Task: estimate the BEEF-vdW result for Mn2CrI6 (#12) ((001) plane strained biaxially by -0.5%).
Answer: net magnetization 1.56 Bohr magnetons per atom

Task: estimate the PBEsol+SOC result for C18H19Cl2FeN6O3S2 (#9).
Answer: net magnetization 0.02 Bohr magnetons per atom

Q: What does HSE06 give for L10 GaMn (remark: not the ground state)?
A: The net magnetization is 0.00 Bohr magnetons per atom.

Task: estimate the PBEsol+SOC result for CrMo2NbN2 (#99).
Answer: net magnetization 0.29 Bohr magnetons per atom

Q: What does HSE06 give for Gd2Ba3Se6 (#139)?
A: The net magnetization is 1.27 Bohr magnetons per atom.

Task: estimate the r2SCAN result for Au3Pt4Cr (#139) (at the lattice parameters of CrPt4Cu3).
Answer: net magnetization 0.38 Bohr magnetons per atom

Q: What does r2SCAN give for TiMnAgS4 (#74) ((001) plane strained biaxially by +3%)?
A: The net magnetization is 0.00 Bohr magnetons per atom.

Q: What does TASK give for Co3Fe2 (#156)?
A: The net magnetization is 2.19 Bohr magnetons per atom.

Q: What does MS-PBEl give for ordered VSe1.75S0.25 (#156) (ferromagnetic)?
A: The net magnetization is 0.36 Bohr magnetons per atom.

Q: What does r2SCAN give for L12 Mn3Ge ((111) plane strained biaxially by -0.8%)?
A: The net magnetization is 2.34 Bohr magnetons per atom.
As measured, unstrained Mn3Ge (D0_22, I4/mmm) has a saturation moment per atom of 0.23 μB (298 K, composition Mn3.4Ge).

Q: What does BLYP give for Fe2WCSn (#123) ((001) plane strained biaxially by +1%)?
A: The net magnetization is 0.73 Bohr magnetons per atom.

Q: What does r2SCAN+D3(BJ)-ATM give for IrTi3 (#225) (remark: not the ground state)?
A: The net magnetization is 0.69 Bohr magnetons per atom.

Task: estimate the r2SCAN result for PdCoPt6Fe8 (#2) (pressure: 20 GPa).
Answer: net magnetization 1.82 Bohr magnetons per atom

Task: estimate the LDA+U result for NiCuO2 (#12) (++− spin pattern).
Answer: net magnetization 0.09 Bohr magnetons per atom

Q: What does rVV10 give for Ga2CrS4 (#164)?
A: The net magnetization is 0.48 Bohr magnetons per atom.

Task: estimate the LDA result for NiCo2Ge3 (#123).
Answer: net magnetization 0.14 Bohr magnetons per atom